crystal  space group  system  theory  remark  result
WVS3Se  P3m1  -  r2SCAN+D3(BJ)  -  electronic density of states near the Fermi level (within about 0.2 eV) 0.215 states/eV per atom; spin polarisation near the Fermi level -68.18 %; maximum atom-resolved spin moment 0.939 Bohr magnetons
Ti2Mo2GeSi  P4mm  -  HISS  -  average volume per atom 15.3 Å³ per atom
ZrAl3-type Pd3In  I4/mmm  -2% biaxial strain in the (100) plane  PBEsol  -  average volume per atom 15.4 Å³ per atom
MgTiCuZn  F-43m  +1% biaxial strain in the (110) plane  SevenNet-l3i5 (machine-learned potential)  -  strain energy 1.496 meV atom⁻¹; mean in-plane stress σ_∥ (positive = tensile) 1.518 GPa
VFe3  Pm-3m  -  r2SCAN  doubtful  heat of formation 0.05 eV per atom
Zr2AgZn  Pmm2  -  PBEsol  -  mass per unit volume 7.981 g/cc; mean nearest-neighbour distance 2.888 Å; unit-cell edge length a 2.959 Å; lattice constant b 4.875 Å; cell parameter along the c axis 5.131 Å; mean distance between the zinc site and the 12 closest atoms 2.961 Å
Ba2CaZnC4O12  Pm  -  RS-DDH  -  theoretical minimum direct energy gap 7.546 eV
La3EuPo4  Pm-3m  -  r2SCAN  -  electronic density of states near the Fermi level (within about 0.4 eV) 0.671 states/eV per atom; spin polarisation near the Fermi level 10.47 %; G_VRH 22.10 GPa; E_VRH 57.26 GPa; highest phonon frequency at q = 0 for the cell used in the calculation 125.2 cm-1; maximum atom-resolved spin moment 6.979 Bohr magnetons
CsZn4BiAs2  P4/mmm  -  optB88-vdW  -  electronic density of states near the Fermi level (within about 0.2 eV) 0.135 states/eV per atom
LaTiCu2Ga  I-4m2  -  PET-MAD-S 1.6 (machine-learned potential)  -  G_VRH 33.21 GPa; E_VRH 88.76 GPa; c11 130.3 GPa; c12 78.72 GPa; c13 66.33 GPa; c33 130.1 GPa
Sr2Au  I4/mcm  -  PET-MAD-S 1.6 (machine-learned potential)  -  heat of formation -0.55 eV per atom
Rb2AuI  P4/mmm  on the lattice of Rb2AuBr  r2SCAN  -  theoretical minimum direct energy gap 2.715 eV
VNi2  Cmcm  -  PBEsol  -  minimum optical phonon frequency ω_min at the Γ point (imaginary modes negative) 144.3 cm-1
PbSi2CGe2  Imm2  -  HSE06  -  heat of formation 0.49 eV per atom
Sn2Pb4SiO8  I-4m2  -  SOGGA11  -  average electronic part of the relative permittivity 5.255; polarization-averaged long-wavelength refractive index 2.292; optical birefringence (extraordinary minus ordinary) -0.066
ordered SrSe0.75Te0.25  I4/mmm  -  PET-MAD-S 1.6 (machine-learned potential)  -  average volume per atom 32.5 Å³ per atom
Fe2CoPd2Ni  P4mm  -  LDA  -  electronic density of states near the Fermi level (within about 0.2 eV) 1.090 states/eV per atom; spin polarisation near the Fermi level -71.78 %; maximum atom-resolved spin moment 2.925 Bohr magnetons
orthorhombic CuGeO3  Pmma  -0.5% biaxial strain in the (001) plane  rVV10  not the ground state  maximum atom-resolved spin moment 0.645 Bohr magnetons; strain energy 0.318 meV atom⁻¹; mean in-plane stress σ_∥ (positive = tensile) -0.828 GPa
PtSeTe  P-3m1  -2.25% uniaxial strain along [1-100], other dimensions held  rVV10  -  electronic density of states near the Fermi level (within about 0.2 eV) 0.421 states/eV per atom; strain energy 5.712 meV atom⁻¹; uniaxial tensile stress (negative in compression) -3.450 GPa
Sc2P  P4/nmm  -  r2SCAN+rVV10  -  average volume per atom 18.4 Å³ per atom
AgIBr6  Fm-3m  -  LDA  -  average volume per atom 38.7 Å³ per atom
Ti2Ge3C5  R3m  on the lattice of Ti2Si3C5  DD-RSH-CAM  -  theoretical minimum direct energy gap 2.339 eV
LuIr  P6_3/mmc  -1.2% uniaxial strain along [0001]  MACE-MPA-0 (machine-learned potential)  doubtful: it relaxed to a cell whose proportions differ from the given one's by over 8%  strain energy 1.165 meV atom⁻¹; uniaxial tensile stress (negative in compression) -1.444 GPa
CuAgIn4  P4/mmm  -  r2SCAN-L  -  electronic density of states near the Fermi level (within about 0.2 eV) 0.373 states/eV per atom